Computed values

Within our DFT code (PBEsol), Si:As (30 nm, 1×10²¹ cm⁻³) on Si:B (1×10¹⁸ cm⁻³) annealed 0.04 s at 1250 °C with interstitial ratio C<sub>I</sub>/C<sub>I</sub>* = 0.8 is found to have a drive-in of 6.39 nm, a sheet resistance of 184 Ω/sq, a dopant roll-off at the junction of 0.718 nm/decade and an active dopant conc. (surface) of 22.0 10¹⁹ cm⁻³.
Within VASP (LDA), Si:P (20 nm, 4×10²⁰ cm⁻³) on Si:Ga (1×10¹⁸ cm⁻³) annealed for 0.003 s at 1250 °C is found to have a drive-in of 8.44 nm, a sheet resistance of 226 Ω/sq, a dopant roll-off at the junction of 1.07 nm/decade and an active dopant conc. (surface) of 35.4 10¹⁹ cm⁻³.